First-principles data

formula; case; theory; remark; result
pristine α-Al2O3(0001); ordered monolayer of the thiol C12H23F3S (R-SH → RS* + H*, R = 12,12,12-trifluorododecyl, H* on a surface anion), 3.41 molecules per nm², 2 per cell; r2SCAN+rVV10 on rev-vdW-DF2 geometries; not checked against measurements; reaction energy per molecule relative to the uncoated surface and gas-phase molecules (negative = favorable) -2.47 eV
(001) face of bare monoclinic HfO2; ordered monolayer of the phosphonic acid C2H7O3P (R-PO(OH)2 → RPO3H* + H*, R = ethyl, H* on a surface anion), 3.79 molecules per nm², 1 per cell; r2SCAN+rVV10 on rev-vdW-DF2 geometries; not checked against measurements; reaction energy per molecule relative to the uncoated surface and gas-phase molecules (negative = favorable) -3.90 eV
bare (101) surface of anatase TiO2; ordered monolayer of the thiol C11H22S (R-SH → RS* + H*, R = undec-10-enyl, H* on a surface anion), 3.45 molecules per nm², 2 per cell; rev-vdW-DF2; "not checked against measurements; protons moved, so the layer isn't quite the equation's product"; "reaction energy per molecule relative to the uncoated surface and gas-phase molecules (negative = favorable) -1.55 eV; areal reaction energy ΔE/A (uncoated surface and gas as reference, ΔE < 0 favorable) -5.3 eV/nm²"
adsorbate-free Cu(111) surface; ordered monolayer of the thiol C8H18S (R-SH → RS* + ½ H2, R = octyl), 5.21 molecules per nm², 2 per cell; optB88-vdW on rev-vdW-DF2 geometries; "not checked against measurements; without the metal adatoms that real thiolates bind"; reaction energy per molecule relative to the uncoated surface and gas-phase molecules (negative = favorable) -1.94 eV
adsorbate-free Mo(110) surface; ordered monolayer of the thiol C12H26S (R-SH → RS* + ½ H2, R = dodecyl), 4.77 molecules per nm², 1 per cell; BEEF-vdW on rev-vdW-DF2 geometries; not checked against measurements; "reaction energy per molecule relative to the uncoated surface and gas-phase molecules (negative = favorable) -2.91 eV; WF of the uncoated surface 4.79 eV"
H-terminated Si(111) (one H per surface Si atom); ordered monolayer of the alkyne C6H10 (Si-H* + R-C≡CH → Si-CH=CHR*, R = butyl), 3.91 molecules per nm², 2 per cell; BEEF-vdW on rev-vdW-DF2 geometries; not checked against measurements; reaction energy per molecule relative to the uncoated surface and gas-phase molecules (negative = favorable) -2.14 eV
adsorbate-free Ru(0001) surface; ordered monolayer of the carboxylic acid C5H10O2 (R-COOH → RCOO* + ½ H2, R = butyl), 5.29 molecules per nm², 1 per cell; r2SCAN+rVV10 on rev-vdW-DF2 geometries; not checked against measurements; "reaction energy per molecule relative to the uncoated surface and gas-phase molecules (negative = favorable) -1.74 eV; WF of the uncoated surface 5.17 eV"
adsorbate-free Ta(110) surface; ordered monolayer of the carboxylic acid C9H18O2 (R-COOH → RCOO* + ½ H2, R = octyl), 3.72 molecules per nm², 2 per cell; optB88-vdW on rev-vdW-DF2 geometries; "not checked against measurements; a carboxylate has bent over, and binds through its carbon too"; reaction energy per molecule relative to the uncoated surface and gas-phase molecules (negative = favorable) -4.31 eV
adsorbate-free TiN(100); ordered monolayer of the phosphonic acid C8H19O3P (R-PO(OH)2 → RPO3H* + ½ H2, R = octyl), 3.2 molecules per nm², 2 per cell; r2SCAN+rVV10 on rev-vdW-DF2 geometries; not checked against measurements; "reaction energy per molecule relative to the uncoated surface and gas-phase molecules (negative = favorable) -3.91 eV; WF of the uncoated surface 2.79 eV"
bare rutile SnO2(110); ordered monolayer of the phosphonic acid C18H39O3P (R-PO(OH)2 → RPO3H* + H*, R = octadecyl, H* on a surface anion), 2.33 molecules per nm², 1 per cell; rev-vdW-DF2; "not checked against measurements; sensitive to the slab's thickness; protons moved, so the layer isn't quite the equation's product"; "reaction energy per molecule relative to the uncoated surface and gas-phase molecules (negative = favorable) -5.06 eV; areal reaction energy ΔE/A (uncoated surface and gas as reference, ΔE < 0 favorable) -11.8 eV/nm²"
bare wurtzite ZnO(10-10); ordered monolayer of the phosphonic acid C7H9O3P (R-PO(OH)2 → RPO3H* + H*, R = benzyl, H* on a surface anion), 2.98 molecules per nm², 1 per cell; rev-vdW-DF2; not checked against measurements; "reaction energy per molecule relative to the uncoated surface and gas-phase molecules (negative = favorable) -3.64 eV; areal reaction energy ΔE/A (uncoated surface and gas as reference, ΔE < 0 favorable) -10.9 eV/nm²"
4H-SiC(0001), with one OH on each top Si atom; ordered monolayer of the aminosilane C22H49NSi (O-H* + R-SiMe2(NMe2) → O-SiMe2R* + HNMe2, R = octadecyl), 2.04 molecules per nm², 1 per cell; r2SCAN+rVV10 on rev-vdW-DF2 geometries; "not checked against measurements; on the hexagonally stacked one of this polytype's two terraces"; reaction energy per molecule relative to the uncoated surface and gas-phase molecules (negative = favorable) -1.61 eV